{"formula": "dissociation of IrOCl3 into IrOCl2 and Cl in the gas phase", "xc": "B2GP-PLYP-D3(BJ)//ωB97X-D3(BJ)", "remark": "not checked against measurements", "bond dissociation energy at 0 K [eV]": 2.15}
{"formula": "dissociation of GeH(OH) into Ge(OH) and H in the gas phase", "xc": "ωB97M-V//ωB97X-D3(BJ)", "remark": "not checked against measurements", "bond dissociation energy at 0 K [eV]": 2.85}
{"formula": "gas-phase dissociation Hf(vinyl)Cl3 → Hf(vinyl)Cl2 + Cl", "xc": "ωB97M-V//ωB97X-D3(BJ)", "remark": "not checked against measurements", "bond dissociation energy at 0 K [eV]": 5.24}
{"formula": "gas-phase dissociation Zr(NHMe)(OMe)3 → Zr(NHMe)(OMe)2 + OCH3", "xc": "ωB97M-V//ωB97X-D3(BJ)", "remark": "not checked against measurements", "bond dissociation energy at 0 K [eV]": 4.81}
{"formula": "the gas-phase dissociation SiCl2(NHMe2) → SiCl(NHMe2) + Cl", "xc": "r²SCAN-D4//ωB97X-D3(BJ)", "remark": "not checked against measurements", "bond dissociation energy at 0 K [eV]": 4.39}
{"formula": "the gas-phase dissociation c-C4F8 → c-C4F7 + F", "case": "parent molecule: octafluorocyclobutane", "xc": "r²SCAN-D4//ωB97X-D3(BJ)", "remark": "not checked against measurements", "bond dissociation energy at 0 K [eV]": 4.70}
{"formula": "the gas-phase dissociation HfPhCl3 → HfPhCl2 + Cl", "xc": "B2GP-PLYP-D3(BJ)//ωB97X-D3(BJ)", "remark": "not checked against measurements", "bond dissociation energy at 0 K [eV]": 5.43}
{"formula": "the gas-phase dissociation AlMe(NHMe) → Al(NHMe) + CH3", "xc": "r²SCAN-D4//ωB97X-D3(BJ)", "remark": "not checked against measurements", "bond dissociation energy at 0 K [eV]": 1.80}
{"formula": "the gas-phase dissociation SiMe3(NEt2) → SiMe2(NEt2) + CH3", "xc": "B2GP-PLYP-D3(BJ)//ωB97X-D3(BJ)", "remark": "not checked against measurements", "bond dissociation energy at 0 K [eV]": 3.77}
{"formula": "reaction CuCl(CO)(g) → CuCl(g) + CO(g)", "xc": "PBE0-D3(BJ)//ωB97X-D3(BJ)", "remark": "not checked against measurements", "bond dissociation energy at 0 K [eV]": 1.83}
{"formula": "gas-phase dissociation SiMe2Cl2 → SiMe2Cl + Cl", "xc": "B2GP-PLYP-D3(BJ)//ωB97X-D3(BJ)", "remark": "not checked against measurements", "bond dissociation energy at 0 K [eV]": 4.87}
{"formula": "gas-phase dissociation GaMe(nBu) → GaMe + nBu", "xc": "B2GP-PLYP-D3(BJ)//ωB97X-D3(BJ)", "remark": "not checked against measurements", "bond dissociation energy at 0 K [eV]": 1.25}
{"formula": "the gas-phase dissociation C6H5Cl → C6H4Cl (SMILES Clc1[c]cccc1) + H", "case": "parent molecule: chlorobenzene", "xc": "ωB97M-V//ωB97X-D3(BJ)", "remark": "not checked against measurements", "bond dissociation energy at 0 K [eV]": 4.91}
{"formula": "gas-phase dissociation Ru(acac)(cod) → Ru(acac) + cod", "case": "acac: acetylacetonato, cod: 1,5-cyclooctadiene", "xc": "r²SCAN-D4//ωB97X-D3(BJ)", "remark": "not checked against measurements; a ground state's spin is unsure", "bond dissociation energy at 0 K [eV]": 4.20}
{"formula": "dissociation of gaseous GeS into Ge and S atoms", "xc": "PBE0-D3(BJ)//ωB97X-D3(BJ)", "remark": "not checked against measurements; an atom's spin-orbit lowering may be too small", "bond dissociation energy at 0 K [eV]": 5.56}
{"formula": "gas-phase dissociation GaMe2(NH3) → GaMe(NH3) + CH3", "xc": "CCSD(T)//ωB97X-D3(BJ)", "remark": "not checked against measurements", "bond dissociation energy at 0 K [eV]": 1.65}